DFT results

| formula | symmetry | system | lab value | theory | remark | result |
|---|---|---|---|---|---|---|
| Tl3FeCl5 | Fmmm, orthorhombic | V_Tl[0] center (9-fold site), 36-atom cell, from the pure elements | - | DFT (PBEsol) | - | formation energy 0.62 eV |
| Sc2Ge2Se5 | Cm, monoclinic | (010) facet, 5.5 Å film | - | HISS | - | computed energy gap 2.65 eV |
| TiTaNb2Co8 | P3m1, trigonal | Fe_Co center (site 4 of 4), 1 in 24 | - | DFT (PBEsol) | - | substitution energy -0.03 eV |
| BaIrIn2 | Cmcm, orthorhombic | (001) facet, 12.1 Å film | - | WC | - | computed energy gap 0.00 eV |
| magnesium orthogermanate | Fddd, orthorhombic | - | Mg2GeO4 (spinel, Fd-3m): optical gap = 5.1 eV (film, spectroscopic ellipsometry) | vdW-DF2 | - | computed Eg (direct) 3.425 eV |
| InGa2P3 | P2, monoclinic | O_i[0] center, 24-atom cell, from the pure elements | - | DFT (r2SCAN) | - | formation energy -1.40 eV |
| SiBiTe3 | P-31m, trigonal | ultrathin sheet, 2 layers | - | PBEsol+D3 | - | CBM depth below vacuum 4.07 eV |
| HfCoGe | Pnma, orthorhombic | - | - | TM | doubtful: it includes the strain energy of another functional's geometry | ΔEf -0.77 eV atom⁻¹ |
| SrCa2Te3 | Immm, orthorhombic | (010) facet, 6.4 Å film | - | HSE03 | - | valence band maximum below the vacuum level 5.14 eV |
| Hf2Zr3N5 | I4/mmm, tetragonal | V_Hf[0] center, 50-atom cell | - | hybrid DFT (HSE06) | - | near-Fermi-level density of states (DOS, window half-width ≈ 0.4 eV) 0.223 states/eV per atom |
| SnGe7 | C2/m | neutral Ge vacancy (site 2 of 5), 32-atom cell | - | hybrid DFT (HSE06) | - | near-Fermi-level density of states (DOS, window half-width ≈ 0.4 eV) 0.140 states/eV per atom |
| Ni2CuAl4 | R-3m | (11-20) surface, 6.1 Å film | - | rMS-RPBEl | - | workfunction 4.57 eV |
| Hf5Co2Sb | Fmmm, orthorhombic | Hf_Co[0] center, 32-atom cell, from the pure elements | - | DFT (r2SCAN) | - | formation energy 2.41 eV |
| YCrO4F | C2/m | S substituting for O (site 1 of 3), 1 in 16 | - | PBEsol+DMFT | - | highest long-lived on-site d-electron moment in the paramagnetic (PM) phase 0.041 μ_B; maximum equal-time d-shell moment 1.722 μ_B |
| Ag5Cu | P-3m1 | - | - | DFT (PBEsol) | - | bulk modulus B0 124 GPa |
| Fe | Fm-3m | (111) surface, 5.9 Å film | Fe (Im-3m): mean surface energy = 1.95 J/m² | optB86b-vdW+SOC | doubtful: it includes the strain energy of another functional's geometry | specific surface energy 3.10 J m⁻² |
| TaS2 | R-3m | - | - | HSE03 | - | near-Fermi-level density of states (DOS, window half-width ≈ 0.4 eV) 0.387 states/eV per atom |
| GaAl6P3As4 | Imm2 | neutral Ga-on-As antisite (site 4 of 4), 28-atom cell | - | DFT-LDA | doubtful: the moment doesn't fit the electron count, so bands are partly filled on this k-mesh | total magnetic moment per cell 0.963 μ_B; largest atomic spin magnetic moment 0.129 μ_B |
| Zr3TiTe8 | R-3m, rhombohedral | ultrathin sheet, 3 layers | - | r²SCAN+SOC | - | workfunction 4.98 eV |
| Hf3Co6B3SiGe2 | Fmm2, orthorhombic | - | - | DFT (r2SCAN) | - | cell volume per atom 11.8 Å3/atom |
| InGa2B2P5 | R3m, rhombohedral | Ge_P center (site 5 of 5), 1 in 15 | - | DFT (r2SCAN) | - | lattice parameter a 3.639 angstrom; c-axis lattice parameter 46.43 angstrom; average distance from the dopant atom to the nearest neighboring atom 2.032 angstrom; relative variation of the volume per atom 0.106 % |
| Rb3FeO3 | C2/m, monoclinic | Ni_Fe center, 1 in 4 | - | vdW-DF-cx | - | total magnetic moment per cell 2 μ_B; largest atomic spin magnetic moment 3.624 μ_B |
| Ba2NiB2O6 | C2/m, monoclinic | (100) facet, 12.3 Å film | - | AM05 | - | CBM depth below vacuum 2.65 eV |
| AuSn2Sb | R3m, rhombohedral | (11-20) facet, 4.1 Å film | - | DFT (r2SCAN) | - | near-Fermi-level density of states (DOS, window half-width ≈ 0.2 eV) 0.421 states/eV per atom |
| wolframite indium tantalate | - | Nb_In center, 1 in 4 | - | DFT (PBEsol) | - | total magnetic moment per cell 1.968 μ_B; largest atomic spin magnetic moment 1.083 μ_B |
| HfTa7C8 | P2/m, monoclinic | V_Ta[0] center (site 2 of 5), 32-atom cell | - | DFT (PBEsol) | - | near-Fermi-level density of states (DOS, window half-width ≈ 0.4 eV) 0.275 states/eV per atom |
| Fe3Pt2Ni3 | P4mm, tetragonal | - | - | DFT (PBEsol) | - | near-Fermi-level density of states (DOS, window half-width ≈ 0.4 eV) 1.018 states/eV per atom; degree of spin polarisation around EF -36.35 %; largest atomic spin magnetic moment 2.884 μ_B |
| Co5Pt6Cu | - | (010)-cut slab, about 11 Å thick ({110} on the underlying tetragonal axes), with Ni for the outermost Co | - | DFT (PBEsol) | - | workfunction 5.39 eV |
| ZrTl2Ga | Fmmm | - | - | DFT (PBEsol) | - | θD from the mean sound velocity 241.6 K |
| ScCuSSe | C2/m, monoclinic | (100) facet, 12.4 Å film | - | hybrid DFT (HSE06) | - | valence band maximum below the vacuum level 5.20 eV |
| Sc2InAl3N6 | P-3m1, trigonal | N_i[0] center, 48-atom cell | - | DFT (PBEsol) | - | total magnetic moment per cell 1 μ_B; largest atomic spin magnetic moment 0.162 μ_B |
| Hf3SnSe6Te2 | - | ultrathin sheet | - | DFT (PBEsol) | - | near-Fermi-level density of states (DOS, window half-width ≈ 0.4 eV) 0.205 states/eV per atom |